Simulation summary

orthorhombic titanium orthosilicate (TiSiO4) (Cmmm) was studied in hybrid DFT (HSE06), where its calculated band gap equals 2.66 eV.